r2SCAN+rVV10 gives an N atom (in H3N2; bonded to H and N, and to 2 In of the surface) of the adsorbed product of the step OH* + N2H4 → NHNH2* + H2O on hydroxylated cubic bixbyite In2O3(111) (3.4 bridging OH/nm²) (coverage 0.56 per nm²) (remark: the product may have lower forms) a d_N-H of 1.02 Å, a N–N bond length of 1.46 Å, a smallest r(N–In) to a substrate atom of 2.35 Å, a maximum bond length r_max(N–In_surf) of 2.41 Å and a height relative to the topmost heavy atom of the surface before adsorption of 0.1 Å. r2SCAN+rVV10 gives a surface N atom (bonded to 2 H and Si, and to B of the adsorbate; level with the adsorbate-free surface's top heavy atom) beside intact adsorbed BF3 on Si(100)-2×1 surface saturated with H–Si–Si–NH2 dimers, all oriented the same way within a row (coverage 0.85 per nm²) a d_N-H of 1.02 Å, a d_N-Si of 1.85 Å and a N–B bond length to the adsorbate of 1.61 Å. r2SCAN+rVV10 gives an N atom (bonded to H, and to Si of the surface) of intact adsorbed NH on H/Si0.5Ge0.5(100)-(2×1) with two H per dimer, one on each atom (coverage 0.82 per nm²) (remark: one random arrangement of the alloy; at best metastable, as a reacted form is lower; a bond of the surface opens) a d_N-H of 1.01 Å, a nitrogen–silicon bond distance to the surface of 1.61 Å and a height relative to the topmost heavy atom of the surface before adsorption of 1.5 Å. r2SCAN+rVV10 predicts that an N atom (bonded to H and 2 Si, and to Al of the surface; donating an H bond to N) of intact adsorbed SiMe3(NHSiMe3) on clean AlN(10-10) (coverage 0.59 per nm²) (remark: at best metastable, as a reacted form is lower) has a d_N-H of 1.05 Å, a distance from N to its nearest bonded Si neighbour of 1.81 Å, a longest N–Si bond length of 1.82 Å, a nitrogen–aluminum bond distance to the surface of 2.09 Å, a d(H···N) of the donated H-bond of 2.01 Å and a height relative to the topmost heavy atom of the surface before adsorption of 2.0 Å. r2SCAN+rVV10 gives a surface N atom (bonded to 2 H and Si, and to Co of the adsorbate; donating an H bond to N; level with the adsorbate-free surface's top heavy atom) beside the adsorbed product of the step Co(CO)3(NO) → Co(CO)2(NO)* + CO on β-Si3N4(0001) with 6.0 NH2 and 6.0 NH per nm² (coverage 0.67 per nm²) (remark: the product may have lower forms) a d_N-H of 1.02 Å, a d_N-Si of 1.77 Å, a N–Co bond length to the adsorbate of 2.06 Å and a d(H···N) of the donated H-bond of 2.01 Å. r2SCAN+rVV10 gives an N atom (in C2H8NOTi; bonded to H, 2 C and Ti; donating an H bond to O) of the adsorbed product of the step (O)2Ti(NMe2)2* + H2O → (O)2Ti(NMe2)(OH)* + HNMe2 (earlier: Ti(NMe2)4 binds at O-H and loses NMe2 as HNMe2, then the grafted group loses NMe2 as HNMe2 to another O-H) on hydroxylated anatase TiO2(001), with 4.7 terminal OH per nm² (coverage 0.78 per nm²) (remark: the real surface's full reconstruction is left out; one NMe2 had taken a further hydrogen beforehand, which the equation doesn't show; the product may have lower forms) a d_N-H of 1.05 Å, a d_N-C of 1.48 Å, a d_N-Ti of 2.09 Å, a d(H···O) of the donated H-bond of 1.73 Å and a height relative to the topmost heavy atom of the surface before adsorption of 1.8 Å. r2SCAN+rVV10 gives a surface N atom (bonded to H and Ga, and to Hf of the adsorbate; level with the adsorbate-free surface's top heavy atom) beside the adsorbed product of the step N-H* + Hf(NMe2)4 → N-Hf(NMe2)3* + HNMe2 on GaN(10-10) with 1 ML of NH2 on Ga and 1 ML of H on N (1 ML = one per top-layer atom of that element) (coverage 1.01 per nm²) (remark: the product may have lower forms) a d_N-H of 1.02 Å, a d_N-Ga of 1.86 Å and a N–Hf bond length to the adsorbate of 2.09 Å. r2SCAN+rVV10 predicts that an N atom (bonded to H and 2 C, and to Ti of the surface) of intact adsorbed HNEtMe on clean TiN(100) (coverage 0.86 per nm²) has a d_N-H of 1.02 Å, a distance from N to its nearest bonded C neighbour of 1.47 Å, a longest N–C bond length of 1.48 Å, a nitrogen–titanium bond distance to the surface of 2.36 Å and a height relative to the topmost heavy atom of the surface before adsorption of 2.3 Å.